Q: What does r2SCAN give for the L12 Mn₃Rh (100) surface [Pm3̄m, cubic] (terminated by MnRh over 2 Mn and, on the other side, terminated by 2 Mn over MnRh)?
A: The average surface energy of the two slab faces is 1.99 J m-2 and the mean surface stress (fxx + fyy)/2 (tension positive) is 0.8 N/m.

Q: What does r2SCAN+rVV10 give for the BaAl₂Se₄ (110) surface [P4/nbm, tetragonal] (terminated by a half layer of Ba over Se, from the bulk band edges)?
A: The ionization potential is 4.34 eV.

Q: What does r2SCAN with HSE06 band edges give for Ti on Tm's site in Tm2Ti2O7 [Fd-3m] (remark: further charges may be stable)?
A: The 0–0 transition energy for hole capture starting from charge state 0 is 3.44 eV, the Franck-Condon shift dFC for capture of a hole by a center of charge 0 is 0.95 eV, the mean energy of the phonons coupled to hole capture by a centre of charge 0 is 71 meV, the Huang–Rhys factor (lower bound) for hole capture in the 0 charge state is 13.3, the classical barrier height Eb for nonradiative h⁺ capture at q = 0 is 1.64 eV and the luminescence band maximum for radiative capture of a hole by the defect with charge 0 is 2.49 eV.

Q: What does r2SCAN give for the rhombohedral YOF (101̄1) surface (terminated by F over Y, from the bulk band edges)?
A: The electron affinity is 1.98 eV.